Computed values

With ωB97M-V/SMD//B3LYP-D4 with no outer waters, we obtain for the Pd(OH)4²⁻ ion in water solution (singlet with a square-planar ligand arrangement) a Wiberg bond index (WBI) between Pd and the hydroxo ligand of 0.38.